Compound  System  Theory  Remark  Result
non-crystalline In-Zn oxide of metal composition In:Zn = 2:1  Zn atom (bonded to 4 O; 3.90 Å from the defect) at an O vacancy holding two H (charge 0; as two H on metals; the missing O was bonded to 4 In; nearest metals In at 1.7 Å, In at 2.4 Å, In at 2.4 Å, In at 2.8 Å and Zn at 3.7 Å)  HSE06 on r2SCAN geometries  such values missed their lab check; a learned potential made the glass; includes a lasting rearrangement of the glass  nuclear quadrupole coupling constant C_Q of ⁶⁷Zn -15.0 MHz
non-crystalline Ga-Zn oxide of metal composition Ga:Zn = 1:1  Zn atom (bonded to 4 O; 3.16 Å from the defect) at interstitial H (charge -1; as H on metal; nearest metals Zn at 1.7 Å, Zn at 1.7 Å, Zn at 3.2 Å, Ga at 3.3 Å and Ga at 3.3 Å)  LAK on r2SCAN geometries  such values missed their lab check; a learned potential made the glass; usually not the lowest form at this charge  nuclear quadrupole coupling constant C_Q of ⁶⁷Zn 16.4 MHz
amorphous In-Ga-Zn oxide (In:Ga:Zn = 1:2:1)  Zn atom (bonded to 5 O; 2.87 Å from the defect) at an O vacancy holding two H (charge +2; as one H on metal and a hydroxyl; the missing O was bonded to 2 Ga and 1 Zn; nearest metals Ga at 1.6 Å, Zn at 2.7 Å, Ga at 2.8 Å, Ga at 2.8 Å and Ga at 3.1 Å)  HSE06 on r2SCAN geometries  such values missed their lab check; a learned potential made the glass  nuclear quadrupole coupling constant C_Q of ⁶⁷Zn -27.6 MHz
a-InGaZnO (In:Ga:Zn = 1:3:2)  Zn atom (neighbours O at 2.02, 2.03, 2.03 and 2.17 Å; H at 1.83 Å; nearest metal Zn at 2.96 Å; 1.83 Å from the defect) at interstitial H (charge -1; as H on metal; nearest metals Zn at 1.8 Å, In at 2.0 Å, Zn at 2.6 Å, Ga at 2.8 Å and Ga at 2.9 Å)  r2SCAN  such values missed their lab check; a learned potential made the glass; usually not the lowest form at this charge  nuclear quadrupole coupling constant C_Q of ⁶⁷Zn -7.6 MHz; quadrupole asymmetry parameter η 0.30
amorphous In-Ga-Zn oxide (In:Ga:Zn = 1:1:4)  Zn atom (bonded to 4 O; to 5 O without the defect; 3.87 Å from the defect) at interstitial H (charge -1; as a hydroxyl; nearest metals Ga at 2.4 Å, Ga at 2.6 Å, Ga at 2.6 Å, Zn at 2.7 Å and Zn at 2.8 Å)  r2SCAN  such values missed their lab check; a learned potential made the glass; it may ionize in a larger cell; metals trap two of the electrons, and in HSE06 such forms are almost never as stable as charge +1; includes a lasting rearrangement of the glass  nuclear quadrupole coupling constant C_Q of ⁶⁷Zn -14.4 MHz; quadrupole asymmetry parameter η 0.65
non-crystalline In-Zn oxide of metal composition In:Zn = 1:2  Zn atom (bonded to 4 O; 3.42 Å from the defect) at an O vacancy (charge +2; the missing O was bonded to 4 Zn; nearest metals Zn at 2.0 Å, Zn at 2.4 Å, Zn at 2.8 Å, Zn at 2.8 Å and Zn at 3.1 Å)  r2SCAN  such values missed their lab check; a learned potential made the glass; includes a lasting rearrangement of the glass  nuclear quadrupole coupling constant C_Q of ⁶⁷Zn 17.4 MHz; quadrupole asymmetry parameter η 0.55
amorphous In-Ga-Zn oxide (In:Ga:Zn = 1:3:6)  Zn atom (bonded to 4 O; 3.93 Å from the defect) at an O vacancy with one H 3.6 Å away (charge -1; as H on metal; the missing O was bonded to 4 Zn; the metals nearest to the vacant site are Zn at 1.6 Å, In at 1.6 Å, Zn at 1.9 Å, Zn at 3.3 Å and Zn at 3.5 Å)  LAK on r2SCAN geometries  such values missed their lab check; a learned potential made the glass; metals trap two of the electrons, and in HSE06 such forms are almost never as stable as charge +1  nuclear quadrupole coupling constant C_Q of ⁶⁷Zn 27.5 MHz
a-InGaZnO (In:Ga:Zn = 2:1:1)  Zn atom (bonded to 4 O at 1.87 to 2.32 Å), quenched sample no. 8, free of defects  LAK on r2SCAN geometries  such values missed their lab check; a learned potential made the glass; the sign means little, as η is near 1  nuclear quadrupole coupling constant C_Q of ⁶⁷Zn 37.0 MHz
non-crystalline Ga-Zn oxide of metal composition Ga:Zn = 1:5  Zn atom (bonded to 4 O at 1.92 to 2.08 Å) (the higher in coupling of 2 such), quenched sample no. 4, free of defects  r2SCAN with semicore states  such values missed their lab check; a learned potential made the glass  nuclear quadrupole coupling constant C_Q of ⁶⁷Zn 26.3 MHz
a-InGaZnO (In:Ga:Zn = 2:1:3)  Zn atom (bonded to 4 O; 3.72 Å from the defect) at an O vacancy holding two H (charge +2; as one H on metal and a hydroxyl; the missing O was bonded to 2 In and 2 Zn; nearest metals In at 2.1 Å, In at 2.2 Å, Zn at 2.6 Å, Zn at 3.1 Å and Zn at 3.2 Å)  LAK on r2SCAN geometries  such values missed their lab check; a learned potential made the glass  nuclear quadrupole coupling constant C_Q of ⁶⁷Zn -15.6 MHz
non-crystalline In-Zn oxide of metal composition In:Zn = 1:3  Zn atom (bonded to 5 O at 1.97 to 2.29 Å), quenched sample no. 7, free of defects  LAK on r2SCAN geometries  such values missed their lab check; a learned potential made the glass  nuclear quadrupole coupling constant C_Q of ⁶⁷Zn -21.4 MHz
non-crystalline In-Zn oxide of metal composition In:Zn = 1:5  Zn atom (bonded to 4 O at 1.92 to 2.07 Å) (the higher in coupling of 2 such), quenched sample no. 6, free of defects  LAK on r2SCAN geometries  such values missed their lab check; a learned potential made the glass  nuclear quadrupole coupling constant C_Q of ⁶⁷Zn 26.1 MHz